gas-phase abstraction Pt(acac)2 + H → Pt(CH3C(O)CHC(CH2)O)(acac) + H2, acac: acetylacetonate
functional: PBE0-D3(BJ)//ωB97X-D3(BJ)
remark: the same calculation in ωB97M-V missed its lab check on transition metals' reaction enthalpies
reaction enthalpy at 298 K: -37.0 kJ/mol

gas-phase reaction TaBr5 + H2S → TaBr4(SH) + HBr
functional: PBE0-D3(BJ)
remark: not checked against measurements
reaction enthalpy at 298 K: 21.5 kJ/mol
reaction entropy at 298 K and 1 bar: 3 J/(mol K)